Simulation summary

VTe3 in Cmcm, #63 (P = 1 GPa) was studied in rev-vdW-DF2, where its density of states within about 0.2 eV of the Fermi level equals 0.529 states/eV per atom.
Within r2SCAN meta-GGA, simple cubic Si (+2.25% (001) biaxial strain, out-of-plane dimension fixed) is found to have a density of states within about 0.2 eV of the Fermi level of 0.414 states/eV per atom and a mean Fermi velocity of 13.43 10⁵ m/s.
V5IrSi2 in P-4m2, #115 was studied in RPA@r2SCAN, where its formation energy equals -0.56 eV per atom.
K2LiScBr6 in P4/mbm, #127 was studied in r2SCAN meta-GGA, where its electron effective mass equals 1.08 electron masses.
Within DFT (PBEsol), PdPt4 in C2/m, #12 (P = 4 GPa) is found to have a volume of 14.7 Å³ per atom.
CdGa2SiO6 in P-6m2, #187 was studied in MACE-MPA-0 (machine-learned potential) (remark: doubtful: it includes the strain energy of another functional's geometry), where its formation energy equals -1.62 eV per atom.
Within HSE06 hybrid DFT, HfZr6In in Cmmm, #65 (ordered Cmmm structure) (remark: doubtful: it includes the strain energy of another functional's geometry) is found to have an energy relative to the P4/mmm order of 15.65 meV/atom.
Within DFT-LDA, C6H7IO3 in P1, #1 is found to have an electron effective mass of 2.08 electron masses.